Calculated properties

We ran r2SCAN+rVV10 with HSE06 band edges on the Se(Zn) defect in Zn3TeSe2 [Cc] (at (0.03, 0.41, 0.02), Wyckoff 4a) and found that its transition level above valence band (-1/-2) is 1.61 eV and its transition level below conduction band (-1/-2) is 0.66 eV. We ran DFT-HSE06 on the Zr(Dy) defect in NaDySe2 [R-3m] (remark: further charges may be stable; 4f levels left out) and found that its transition level above valence band (+1/0) is 2.08 eV and its transition level below conduction band (+1/0) is 0.53 eV. We ran r2SCAN+rVV10 with HSE06 band edges on the C(As) defect in CdIn4As4Se [R3m] (at (0, 0, 0.25), Wyckoff 3a) and found that its transition level above valence band (0/-1) is 0.04 eV and its transition level below conduction band (0/-1) is 0.39 eV. When the Ca(Bi) defect in Ca2AgBiS4 [Fmm2] is calculated with r2SCAN with HSE06 band edges (remark: further charges may be stable), the transition level above valence band (0/-1) is 0.09 eV and the transition level below conduction band (0/-1) is 1.22 eV. We ran r2SCAN with HSE06 band edges on the V(Se) defect in SrAgScSe3 [Pnma] (4c site (0.12, 0.25, 0.87)) (remark: further charges may be stable) and found that its transition level above valence band (+2/0) is 0.23 eV and its transition level below conduction band (+2/0) is 1.46 eV. We ran r2SCAN with HSE06 band edges on P vacancy in wurtzite GaP [P63mc] (remark: further charges may be stable) and found that its transition level above valence band (+1/-1) is 1.03 eV, its transition level below conduction band (+1/-1) is 1.13 eV, its transition level above valence band (-1/-3) is 1.54 eV and its transition level below conduction band (-1/-3) is 0.62 eV. When the La(Ba) defect in BaTe4O9 [C2/c] is calculated with DFT-HSE06, the transition level above valence band (+1/-1) is 3.20 eV and the transition level below conduction band (+1/-1) is 1.10 eV. When As vacancy in PtSi3As2 [P1] (site 1a at 0.94 0.56 0.59) is calculated with r2SCAN with HSE06 band edges (remark: further charges may be stable), the transition level above valence band (0/-1) is 0.40 eV and the transition level below conduction band (0/-1) is 0.36 eV.